Calculated properties

Formula, Case, Method, Remark, Result
the reaction CH3CH* → CH2CH* + H* on Al/Rh-terminated RhAl(110), -, r2SCAN+rVV10//rev-vdW-DF2, the same calculation in rev-vdW-DF2 missed its lab check, activation barrier from the adsorbed reactant 0.41 eV
surface reaction HBr(ads) → Br(ads) + H(ads) on Mo(110), -, r2SCAN+rVV10//rev-vdW-DF2, the same calculation in rev-vdW-DF2 missed its lab check; the saddle is mainly another motion than the bond's breaking, activation barrier from the adsorbed reactant 0.08 eV; energy of the transition state relative to the gas-phase reactant -0.50 eV
the reaction NbH3Cp2* → NbH3(cyclo[CCHCHCHCH])(Cp)* + H* on Si-terminated NbSi2(10-12), -, r2SCAN+rVV10//rev-vdW-DF2, "the same calculation in rev-vdW-DF2 missed its lab check; the barrier may be far too high, as the path may not begin at the reactant's lowest pose", activation barrier from the adsorbed reactant 0.46 eV; energy of the transition state relative to the gas-phase reactant -1.18 eV
the reaction OSiO* → SiO* + O* on Ru(0001), -, rev-vdW-DF2, this method missed its lab check, activation barrier from the adsorbed reactant 0.72 eV
reaction Co(tmeda)Cl* → CoCl* + tmeda* on Co/Si-terminated CoSi(100) precovered with 15.4 Si per nm², "1.56 nm² cell, tmeda: tetramethylethylenediamine", optB88-vdW//rev-vdW-DF2, "the same calculation in rev-vdW-DF2 missed its lab check on clean surfaces' barriers; the surface itself rearranges; an adsorbed state may be short-lived; the saddle has no imaginary mode on a rigid slab; the layer is metastable; a lower path, on which other bonds change too, may exist; DFT didn't follow the whole path; the saddle is mainly another motion than the bond's breaking", activation barrier from the adsorbed reactant 1.02 eV
*Ti(CH3)2 → *Ti(CH3) + *CH3 on the Al-terminated (110) facet of Al3Ti, -, r2SCAN+rVV10//rev-vdW-DF2, the same calculation in rev-vdW-DF2 missed its lab check, activation barrier from the adsorbed reactant 0.95 eV
Al(CH3CH(CH2)CH3)I2* decomposition to Al(CH3CH(CH2)CH3)I* + I* over the Al/Sc-terminated (111) surface of Al3Sc, -, optB88-vdW//rev-vdW-DF2, the same calculation in rev-vdW-DF2 missed its lab check, activation barrier from the adsorbed reactant 0.09 eV; energy of the transition state relative to the gas-phase reactant -2.40 eV
the reaction CHNH2* → NH2* + CH* on Al-terminated γ-TiAl(110), -, RPBE//rev-vdW-DF2, -, activation barrier from the adsorbed reactant 0.47 eV